1. IGZO (InGaZnO4) in P2/m, No. 10, Sn_Ga–F_i complex, Ga and Zn ordered in rows, charge 0: r²SCAN (remark: such values missed their lab check) initial-state ΔEB(O 1s) w.r.t. perfect crystal (avg. of 2 atoms at r = 2.0 Å from defect center, lower-valued of 2 site types at this r) -0.11 eV, initial-state chemical shift of the oxygen 1s binding energy, referenced to the perfect lattice, for the atom with the higher value of 2 distinct kinds lying 2.0 Å from the centre of the defect 0.24 eV, initial-state O 1s BE shift vs. pristine bulk (one atom, 2.7 Å from defect center) 0.47 eV, initial-state O 1s BE shift vs. pristine bulk (one atom, 3.0 Å from defect center) 0.37 eV, initial-state O 1s BE shift vs. pristine bulk (one atom at 3.1 Å from the defect center, lower-valued of 2 distinct environments there) -0.44 eV, O 1s BE(defective) − BE(pristine), initial state only, 2-atom mean for the higher-valued of 2 kinds of site at 3.1 Å from the defect centre -0.17 eV
2. dissociation of adsorbed CH3C(CH)CH2 into CH3C(C)CH2* and H* on Al-terminated RuAl(100): r2SCAN+rVV10//rev-vdW-DF2 (remark: the same calculation in rev-vdW-DF2 missed its lab check) activation energy (Ea) relative to the adsorbed reactant state 1.17 eV
3. gaseous Si2F6, name: hexafluorodisilane: binary-encounter-Bethe (BEB) theory on Hartree-Fock orbitals with an ωB97M-V threshold (remark: not checked against measurements) total ionization cross section at an incident electron energy of 15 eV 0.123 Å², total ionization cross section at an incident electron energy of 20 eV 0.561 Å², total ionization cross section at an incident electron energy of 30 eV 3.36 Å², total ionization cross section at an incident electron energy of 50 eV 6.79 Å², total ionization cross section at an incident electron energy of 70 eV 8.37 Å², total ionization cross section at an incident electron energy of 100 eV 9.19 Å²
4. Ru(10-11): cyclo[C(CHCH)CHCHCHCHCH]* → cyclo[C(CHC)CHCHCHCHCH]* + H*: r2SCAN+rVV10//rev-vdW-DF2 (remark: not checked against measurements) energy of reaction with all species adsorbed separately -0.52 eV